[GGA-PBEsol] CdCr2S4 thiospinel, magnetic moments reversed on every other (001) plane: calculated Eg = 0.84 eV [expt.: CdCr2S4 (spinel, Fd-3m): optical gap 1.6 eV (300 K, approximate)]
[GGA-PBE] ZrSi in P6_3/mmc, no. 194: calculated Eg = 0.00 eV [expt.: ZrSi (phase not stated): band gap 0 eV (metallic, no gap)]
[GW (G0W0@LDA)] HfPtS4 in P2/m, no. 10 (remark: doubtful: the step to a band edge, which was taken from another method's bands, may not hold here): calculated Eg = 1.28 eV
[GGA-PBEsol] Ta2CrC3 in P-3m1: calculated Eg = 0.00 eV
[GGA-PBEsol] Ge2CO6 in C2, no. 5, (001) in-plane biaxial strain of -1.6%: calculated Eg = 3.70 eV
[GGA-PBEsol] Sn2CGe in Pm, at 6 GPa: calculated Eg = 0.00 eV
[GGA-PBE] Ni5Ge3 in C2/c, -2% biaxial strain in the (100) plane: calculated Eg = 0.00 eV
[GGA-PBEsol] MnCoNi2 in Pmmm, no. 47, -2.4% strain along [100], no Poisson relaxation: calculated Eg = 0.00 eV
[rev-vdW-DF2] Ge2InSbTe5 in P3m1, no. 156, -1.5% strain applied along the [1-100] axis: calculated Eg = 0.00 eV
[LDA] ε-Cu3Sn in Pmmn, no. 59, (001) in-plane biaxial strain of +2.4%: calculated Eg = 0.00 eV [expt.: unstrained Cu3Sn (phase not stated): band gap 0 eV (a metal, no gap)]
[r2SCAN+rVV10] WCrS4 in P-6m2, no. 187 (remark: doubtful: the gap is so narrow that the bands may be crossed or inverted): calculated Eg = 0.13 eV
[GGA-PBE] GaSb-I (remark: doubtful: so small a gap may close between the k-points): calculated Eg = 0.06 eV [expt.: band gap 0.7 eV (ZnS type, 298 K)]
[GW (G0W0@LDA)] ordered Mg0.5Zn0.5O in P3m1, no. 156, -1.5% strain applied along the [1-100] axis: calculated Eg = 3.63 eV [expt.: Mg0.5Zn0.5O (alloy): band gap 4.5 eV (film)]
[LDA] InBN2 in P-6m2, no. 187: calculated Eg = 0.00 eV
[GGA-PBE] InAl2Sb3 in P3m1, +1.5% uniaxial strain along [1-100]: calculated Eg = 0.35 eV
[HSE06@PBE] rutile GeO2 in P42/mnm, started as Pnnm: calculated Eg = 3.15 eV [expt.: optical gap 5.35 eV (rutile, direct-allowed transition)]
[GGA-PBEsol] ordered In0.4Al0.6N in R-3m, no. 166, at the lattice parameters of In2Sc3N5: calculated Eg = 0.81 eV
[LDA] TaMoSSe3 in P3m1, no. 156, (0001) in-plane biaxial strain of -0.5%: calculated Eg = 0.00 eV
[HSE03] Th2N2S in I4/mmm, no. 139: calculated Eg = 2.58 eV
[HSEsol] cubic SrTiO3 in Pm-3m, at 5 GPa: calculated Eg = 3.28 eV [expt.: SrTiO3 (Pm-3m) at ambient pressure: band gap 3.2 eV (298 K)]
[r²SCAN] ordered Sc0.5Ga0.5N in R-3m, no. 166: calculated Eg = 1.24 eV
[HSE06@PBE] ordered Ge1.5Si1.5N4 in R3, no. 146: calculated Eg = 4.72 eV
[HSE06@PBE] BiSbSe3, 2D sheet: calculated Eg = 1.04 eV
[r²SCAN] Zn2SSe in P3m1, -3.6% biaxial strain in the (0001) plane: calculated Eg = 1.99 eV